DFT results

Q: What does DFT (LDA) give for wurtzite GaN with 16.7% Mg and 16.7% Hf on the cation sublattice (zero pressure, one Ga₃₂Mg₈Hf₈N₄₈ SQS) (remark: not checked against measurements)?
A: The clamped static relative permittivity perpendicular to the c axis is 10.48 and the ε∥(0) for E ∥ c at fixed strain is 12.75.

Task: estimate the hybrid DFT (HSE06) result for wurtzite GaN with 4.17% Zn and 2.08% Nb on the cation sublattice (zero pressure, one Ga₄₅Zn₂NbN₄₈ SQS) (remark: not checked against measurements).
Answer: clamped static relative permittivity perpendicular to the c axis 9.66 and ε∥(0) for E ∥ c at fixed strain 10.90

Q: What does DFT (r2SCAN) give for wurtzite-structure AlN with 33.3% of its cation sites occupied by In ((0001)-oriented film at -2% biaxial strain, single Al₃₂In₁₆N₄₈ special quasirandom structure) (remark: not checked against measurements)?
A: The clamped static relative permittivity perpendicular to the c axis is 8.76 and the ε∥(0) for E ∥ c at fixed strain is 10.12.

Task: estimate the r2SCAN+rVV10 result for wurtzite ZnO:Si with 2.08% cation-site substitution and 2.08% of cation sites vacant for charge compensation (zero pressure, one Zn₄₆SiO₄₈ SQS) (remark: not checked against measurements).
Answer: clamped static relative permittivity perpendicular to the c axis 8.95 and ε∥(0) for E ∥ c at fixed strain 9.83

Q: What does DFT (LDA) give for wurtzite-structure Al₀.₇₅Sc₀.₂₅N with 16.7% of its cation sites occupied by In (zero pressure, one Al₂₈Sc₁₂In₈N₄₈ SQS)?
A: The clamped static relative permittivity perpendicular to the c axis is 9.94 and the ε∥(0) for E ∥ c at fixed strain is 12.60.

Task: estimate the DFT (LDA) result for wurtzite AlN with 8.33% Mg and 8.33% Si on the cation sublattice ((0001)-oriented film at -2% biaxial strain, single Al₄₀Mg₄Si₄N₄₈ special quasirandom structure) (remark: not checked against measurements).
Answer: clamped static relative permittivity perpendicular to the c axis 7.97 and ε∥(0) for E ∥ c at fixed strain 9.36

Task: estimate the hybrid DFT (HSE06) result for wurtzite AlN with 16.7% Ca and 16.7% Ge on the cation sublattice (zero pressure, one Al₃₂Ca₈Ge₈N₄₈ SQS).
Answer: clamped static relative permittivity perpendicular to the c axis 9.03 and ε∥(0) for E ∥ c at fixed strain 10.43

Q: What does DFT (LDA) give for w-GaN:(Mg,O) with Mg substituting 8.33% of cations and O substituting 8.33% of anions (zero pressure, one Ga₄₄Mg₄N₄₄O₄ SQS) (remark: not checked against measurements)?
A: The clamped static relative permittivity perpendicular to the c axis is 9.58 and the ε∥(0) for E ∥ c at fixed strain is 10.73.